DFT results

| formula | case | theory | remark | solution energy (taking up rock-salt BaO and giving off monoclinic HfO2) [eV per Ba] | change in vacuum-level offset upon doping (face nearer the dopants minus far face) [eV] |
|---|---|---|---|---|---|
| isolated slab with 6 metal-atom layers built from bulk P21/c HfO₂ in the (1̄11) orientation | Ba-doped in the top cation layer, 1 Ba on Hf sites and 1 oxygen vacancy per 44 Å², unpassivated | PBEsol on r²SCAN+rVV10 geometries | not checked against measurements | -1.125 | -1.85 |